DFT (r2SCAN) run on Hf14Si9Sr in C2/m, no. 12, middle impurity pair finished: shortest distance between the two Sr atoms = 4.476 Å
DFT (r2SCAN) run on SrHf7C8 in Fmmm, close pair finished: shortest distance between the two Sr atoms = 3.197 Å